Computed values

formula	symmetry	case	method	remark	result
Th2COSe	P3m1, trigonal	(0001) surface plane	r2SCAN	may be polar	surface energy 1.23 J/m2
Mn4Pt2Si	Pmmm, orthorhombic	-	r2SCAN	-	shear modulus 64 GPa; Young's modulus 164 GPa